Calculated properties

Calculations on the second intermediate in the aqueous cleavage of the Si-H bond of Si(SiH3)(OH)2-H (a cluster model of silicon) by NH2O⁻ (3 further explicit waters, etchant at 1 mol/L, associative path; at this point: with the bond broken and a new group on the center) with B3LYP-D4/C-PCM yield a Si-H distance (bond to the leaving group) of 3.497 Å.

Calculations on the reaction cyclo[CH(SiH2)CHCHCHCH]* → cyclo[CH(SiH)CHCHCHCH]* + H* on Si/Ti-terminated Ti5Si3(0001) with rev-vdW-DF2 (remark: this method missed its lab check; the program warned about an electronic state; the barrier may be too low, as DFT didn't follow the whole path) yield an activation barrier from the adsorbed reactant of 0.68 eV.

With DFT (PBEsol), we obtain for Bi/Na-substituted BaTiO3 in the perovskite structure (1 Ba-site Bi and 1 Ba-site Na per 8 f.u.) (lowest-energy configuration found, zero stress, space group Cm, pseudocubic axes with a ≤ b ≤ c) (remark: not checked against measurements; functionals give different space groups) a lattice constant a of 3.927 Å, a lattice constant b of 3.927 Å, a lattice constant c of 4.084 Å, a volume per formula unit of 62.98 Å³ and a mean bond angle at the anions that join octahedra of 170.3 degrees.

Calculations on B-for-W substitution in amorphous WN (average over sites) with r2SCAN meta-GGA (remark: not checked against measurements; a learned potential made the glass; some hops differ from the host atom's; only 2 sites gave a value; sites were chosen for an easy hop of the host's atom) yield a binding energy to a neighbouring W vacancy (positive if they attract) of 0.31 eV.

With optB86b-vdW on r2SCAN geometries, we obtain for Li diffusion via vacancies in ruthenium monosilicide in Pm-3m, #221 (substituting for Ru, as a complex with a vacant Ru site) (remark: not checked against measurements; an upper bound; sensitive to the numerical settings; activation energies built on it missed their lab check) a migration barrier (in all three dimensions) of 3.60 eV and a top of the highest hop in which the guest moves (above the lowest guest-vacancy pair) of 1.71 eV.

With r2SCAN+rVV10, we obtain for a C atom (in C4F5; bonded to 2 C and F; C-C 1.33 to 1.40 Å, C-F 1.44 Å) of reacted hexafluorobutadiene (split into C4F5 (on Mg and O) and F (on Mg)) on bare MgO (100) substrate (adsorbed at an areal density of 0.71/nm²) (remark: other products may be lower) a height above the adsorbate-free surface's top heavy atom of 3.2 Å.

Calculations on a Ru interstitial defect in sapphire (alumina) (charge +3, spin 1/2, about C1 symmetry, nucleus: Al with 6 O at 1.85 to 1.92 Å and 1 Ru at 2.26 Å, part of the defect, 2.26 Å from the atom with the most spin) with HSE06 hybrid DFT (remark: the isotropic part lacks core polarization) yield a principal ²⁷Al hyperfine value (smallest in size) of -5.60 MHz, a principal ²⁷Al hyperfine value (middle in size) of -8.49 MHz and a principal ²⁷Al hyperfine value (largest in size) of -8.51 MHz.

With HSE06 hybrid DFT, we obtain for Si on C's site next to vanadium (V, which isn't a vacancy) on Si's site in 4H-SiC in P63mc (4H polytype, charge -1, spin 1, on the quasi-cubic site of C and the quasi-cubic site of Si, about C3v symmetry, nucleus: Si with 3 Si at 2.17 to 2.18 Å and 1 V at 2.28 Å, part of the defect, 2.28 Å from the atom with the most spin) (remark: the isotropic part lacks core polarization) a principal ²⁹Si hyperfine value (smallest in size) of 38.4 MHz, a principal ²⁹Si hyperfine value (middle in size) of 39.4 MHz and a principal ²⁹Si hyperfine value (largest in size) of 39.4 MHz.

With r2SCAN on r2SCAN+rVV10 geometries, we obtain for a Si atom (in C4H13N2O3Si; bonded to O and 2 N, and to O of the surface) of the adsorbed product of the step O-SiH(NMe2)2* + O3 → O-Si(NMe2)2(OOOH)* (earlier: SiH(NMe2)3 binds at O-H and loses NMe2 as HNMe2) on α-cristobalite SiO2(101) surface with 4.9 single silanol groups per nm² (adsorbed at an areal density of 0.61/nm²) (remark: the product may have lower forms) a Bader charge of Si (ground state) of 3.13 e, a Bader charge of Si (with the core hole, counting its charge) of 3.22 e and an adsorbate's gain of Bader electrons with the core hole (which overstates the charge transfer) of 0.21.

With r2SCAN+rVV10, we obtain for (0001)-oriented wurtzite Zn0.67Mg0.33O between shorted (110)-oriented tungsten electrodes (8 cation planes thick, ordered alloy with zigzag chains of the rarer cation, bcc W strained to fit the film, single domain, planes counted from the interface that the polarization points away from) (remark: not checked against measurements; the electrode is strained by up to 5.7%; an interface reacted) a mean cation Bader charge in cation plane 1 of 1.15 e, a mean cation Bader charge in cation plane 2 of 1.39 e, a mean cation Bader charge in cation plane 3 of 1.40 e, a mean cation Bader charge in cation plane 4 of 1.40 e, a mean cation Bader charge in cation plane 5 of 1.40 e and a mean cation Bader charge in cation plane 6 of 1.40 e.

Calculations on hydrolysis of the Ge–Si bond in the SiGe cluster model Ge(SiH3)(OH)2-SiH3 by H2O in aqueous solution (4 additional explicit water molecules, pure water, associative mechanism) with ωB97M-V/C-PCM//B3LYP-D4 (remark: this method missed its lab check; in ωB97M-V/SMD it lies below a neighboring minimum, so is no barrier from that side) yield a Gibbs energy of the first transition state relative to the separated reactants (Ge-O forms and 2 H transfers, 25 °C) of 90.0 kJ/mol.

Calculations on Pd in place of one Si atom 2.7 Å below the Si-terminated IrSi(011) surface (axes b < a < c) with rev-vdW-DF2 (remark: this method missed its lab check on pure metals; reference state: a whole plane shifted sideways, so it may depend on the slab's size) yield a segregation energy (from the like site 4.5 Å deep, negative if this site is favored) of 0.14 eV.

Calculations on C_O + H near the interface of amorphous HfO2 on amorphous InGa3Zn2O8 (0.1 Å deep in a-HfO2, measured from interface 1) with TASK (remark: one site in one model; one charge is only metastable; the glass itself may hold the carrier; includes a wider rearrangement of the stack; its depth differs with its charge; the same calculation in HSE06 missed its lab check) yield a transition level above valence band of amorphous InGa3Zn2O8 (+1/0) of 3.47 eV and a transition level above valence band of amorphous InGa3Zn2O8 (+1/-1) of 2.81 eV.

Calculations on a Ga atom (bonded to 5 O; to 4 O without the defect; 2.43 Å from the defect) at interstitial H (charge -1; as a hydroxyl; nearest metals Ga at 2.4 Å, Ga at 2.5 Å, Ga at 2.9 Å, Ga at 3.0 Å and Ga at 3.2 Å) in amorphous Ga-Zn oxide (Ga:Zn = 5:1) with r2SCAN meta-GGA (remark: such values missed their lab check; a learned potential made the glass; metals trap two of the electrons; includes a lasting rearrangement of the glass) yield a quadrupole coupling C_Q of ⁷¹Ga of -10.4 MHz and a field-gradient asymmetry η of 0.56.

Calculations on a surface Ta atom (bonded to 5 N, and to N of the adsorbate; 0.6 Å below the adsorbate-free surface's top heavy atom; one of 2 alike) beside intact adsorbed SiH2(NEt2)2 on uncovered, distorted (100) face of TaN in its cubic phase (adsorbed at an areal density of 0.65/nm²) with RPBE ΔSCF on r2SCAN+rVV10 geometries (remark: its lab check passed, but had no case like this; the thin slab distorts; the surface is metastable, as it has a lower form; the slab is probably too thin, so it may be 0.4 eV off; its calibration, in a metal, may not carry over) yield a core-level Ta 4f7/2 binding energy (from the Fermi level, calibrated to one measured line) of 23.70 eV.

Calculations on the band of the bend of OH bonded to three Zn (the higher in wavenumber of 2 such; 4 modes per cell) at the reacting site before the step O-H* + HfCl4 → O-HfCl3* + HCl on hydroxylated wurtzite ZnO(0001), with 5.6 bridging OH per nm² (1.1 nm² cell) with DFT (PBEsol) (remark: not checked against measurements; the slab has an unscreened polarization field) yield an infrared intensity (per cell, field normal to the surface) of 2.6 km/mol.

With DD-PBE0 on HSE06 geometries, we obtain for a C–Si defect pair (C_O–Si_Zr) in monoclinic zirconia (q = +1, S = 1/2, 4-fold coordinated O site with a mean Zr–O distance of 2.21 Å, approximate C1 symmetry) (remark: this charge is never the stable one) a net spin on all the C atoms of 0.72 electrons, a net spin on all the O atoms of 0.21 electrons, a net spin on all the Si atoms of 0.03 electrons and a net spin on all the Zr atoms of 0.04 electrons.

Calculations on a Be–Mg defect pair (Be_Al–Mg_Al) in aluminum nitride (charge -1, spin 1/2, about Cs symmetry, nucleus: N with 1 Be at 1.85 Å and 3 Al at 1.87 to 1.88 Å, 2.77 Å from the atom with the most spin) with HSE06 hybrid DFT yield a principal ¹⁴N hyperfine value (smallest in size) of 6.53 MHz, a principal ¹⁴N hyperfine value (middle in size) of 6.61 MHz, a principal ¹⁴N hyperfine value (largest in size) of 26.2 MHz and a core-polarization part of the isotropic ¹⁴N hyperfine coupling of -6.33 MHz.

With r2SCAN meta-GGA, we obtain for Hf-substituted Zn2SnO4 (P4122) (6.25% Sn-site substitution, [Hf] = 7.7×10²⁰ cm⁻³) (without spin-orbit coupling, periodic arrangement of neutral dopant atoms, undoped bulk r2SCAN cell dimensions) (remark: not checked against measurements) a shift of the valence band edge on doping (aligned at the host's cores) of -0.005 eV, a spectral weight kept by the valence band edge of 99 %, a share of the valence band edge on Hf of 0.1 %, a shift of the conduction band edge on doping (aligned at the host's cores) of 0.074 eV, a spectral weight kept by the conduction band edge of 98 % and a share of the conduction band edge on Hf of 0.5 %.

With CCSD(T)//ωB97X-D3(BJ), we obtain for the gas-phase ion-pair formation e⁻ + Se(NMe2)(OH) → Se(OH)⁻ + NMe2⁺ (rearranged) + e⁻ (remark: not checked against measurements) a thermochemical threshold energy at 0 K of 6.28 eV.

Calculations on Y diffusion via vacancies in rhodium aluminide in Pm-3m, #221 (Al sublattice, paired with V_Al, rich limits at the elemental references or the onset of spontaneous vacancy formation, other compounds not considered) with r2SCAN meta-GGA (remark: this method missed its lab check; an upper bound; diffusion in real samples may be far faster) yield an activation energy of diffusion with equilibrium vacancies (Rh-rich) of 1.92 eV and an activation energy of diffusion with equilibrium vacancies (Al-rich) of 3.70 eV.

Calculations on an O atom (bonded to 1 In and 3 Ga; 3.59 Å from the defect) at an O vacancy (charge +2; the missing O was bonded to 1 In and 2 Ga; nearest metals Ga at 2.5 Å, In at 2.7 Å, In at 3.4 Å, Ga at 3.6 Å and Ga at 3.7 Å) in a-InGaO (In:Ga = 1:5) with r2SCAN meta-GGA (remark: such values missed their lab check; a learned potential made the glass; includes a lasting rearrangement of the glass) yield a quadrupole coupling C_Q of ¹⁷O of 3.27 MHz and a field-gradient asymmetry η of 0.12.

Calculations on the band of the Si-N stretch of N bonded to two C, Hf and Si (mixed with the symmetric Si-C stretch of CH3 bonded to Si; symmetric N-C stretch of CH3 bonded to N; one mode per cell) at the reacting site after the step SiMe2(NMe2)2 → SiMe2(NMe2)* + NMe2* on bare m-HfO2(-111) (1.3 nm² per periodic cell) with rev-vdW-DF2 (remark: such values missed their lab check in r2SCAN+rVV10; the product may have lower forms) yield a harmonic wavenumber of 583 cm-1.

Calculations on the ligand transfer F* + SiCl3(CH3) → Cl* + SiFCl2(CH3), which hands Cl to a top Sc atom (originally bonded to 5 F) on fivefold site on the (100) surface of ScF3 (1.62 nm² slab cell) with rev-vdW-DF2//r2SCAN+rVV10 (remark: not checked against measurements) yield an energy of the most strongly bound state found (relative to the separated reactants) of -1.11 eV and a reaction energy (from the most strongly bound state found to the separated products) of 0.78 eV.

With ωB97X-D3(BJ), we obtain for gaseous BCl2(hfac)⁺ (doublet, cation of: dichloro(hexafluoroacetylacetonato)borane) a Hirshfeld charge on the B atom of 0.22 e, a Hirshfeld charge on each Cl atom of 0.18 e, a Hirshfeld charge on the hexafluoroacetylacetonato ligand of 0.42 e, a Hirshfeld spin population on the B atom of 0.02, a Hirshfeld spin population on each Cl atom of 0.49 and a Hirshfeld spin population on the hexafluoroacetylacetonato ligand of 0.00.

Calculations on a Si atom (bonded to 1 O at 1.68 Å and 3 Si at 2.36 to 2.38 Å; 1.9 Å from the defect's centre; 2.6 Å into the Si from the interface) at a regular Si-Si bond with added Cl (charge 0; spin moment 1 μB; 1.0 Å into the Si from the interface) in a stack of Si(001)–SiO2 interface model 2 with PBEsol ΔSCF on HSE06 geometries (remark: atoms' shifts narrowly missed their lab check; one small model of the interface; the mean of any spin-split line; the named bond stays whole, and another breaks; the frozen core made Si's shifts 12% too large in test molecules) yield a core-level Si 2p binding-energy shift (relative to the same atom without the defect) of 0.05 eV.

Calculations on Li replacing Ga in α-gallium oxide with HSE06 hybrid DFT (remark: the host's gap may be too narrow) yield a transition level above valence band (+3/0) of 0.70 eV, a transition level below conduction band (+3/0) of 3.94 eV, a transition level above valence band (0/-2) of 1.45 eV and a transition level below conduction band (0/-2) of 3.19 eV.

With DFT (PBEsol), we obtain for PbTiO3 crystallized in a perovskite lattice ((111) thin film under 0% biaxial strain, SG Cm, pseudocubic a ≤ b ≤ c) (remark: the same calculation in r2SCAN+rVV10 missed its lab check; the cell is polar, so this may be a frozen ferroelectric's response; r2SCAN+rVV10 missed a lab check of how strain shifts anatase's soft mode) a soft-mode frequency along a of 53 cm-1, a soft-mode frequency along b of 53 cm-1, a soft-mode frequency along c of 136 cm-1, a soft-mode share of the ionic permittivity along a of 0.52, a soft-mode share of the ionic permittivity along b of 0.52 and a soft-mode share of the ionic permittivity along c of 0.56.

With r2SCAN meta-GGA, we obtain for an O atom (bonded to 1 In and 3 Zn; 2.24 Å from the defect) at an O vacancy holding one H (charge -1; as H on metal; the missing O was bonded to 3 In and 1 Zn; nearest metals In at 2.0 Å, Zn at 2.4 Å, In at 2.4 Å, In at 2.5 Å and Zn at 2.9 Å) in amorphous phase of In-Ga-Zn-O with 2:1:3 cation stoichiometry (remark: such values missed their lab check; a learned potential made the glass; metals trap two of the electrons, and in HSE06 such forms are almost never as stable as charge +1; includes a lasting rearrangement of the glass) a quadrupole coupling C_Q of ¹⁷O of 2.84 MHz and a field-gradient asymmetry η of 0.40.

Calculations on a N–N defect pair (N_O–N_O) in cassiterite (tin dioxide) (q = -1, S = 1/2, approximate Cs symmetry) with PBEsol on HSE06 geometries yield a net spin on all the N atoms of 0.93 electrons, a net spin on all the O atoms of 0.08 electrons and a net spin on all the Sn atoms of -0.01 electrons.

With PBE0-D3(BJ)/SMD//B3LYP-D4, we obtain for aqueous HF2⁻ attack on the Si-H bond of Si(SiH3)F2-H, a cluster model of silicon, in the presence of NH4⁺ (explicit solvation by 3 extra waters, 1 molar etchant in preassociated form, associative channel) (remark: this method missed its lab check; the change with temperature is unreliable) a log10 of the Eyring rate per bond in s⁻¹ (80 °C, 1 mol/L of preassociated etchant) of 5.9.

With r2SCAN meta-GGA, we obtain for a silicon vacancy close to the interface between a SiO2 overlayer and 4H-SiC(11-20) (interface 1, 5.3 Å deep in SiC (4H polytype), site with C coordination number 4) (remark: one site in one model; the defect moves or rebonds away from this site; the same calculation in HSE06 missed its lab check) an effective correlation energy U (charge +1) of 0.73 eV, an effective correlation energy U (charge 0) of -0.50 eV and an effective correlation energy U (charge -1) of 0.88 eV.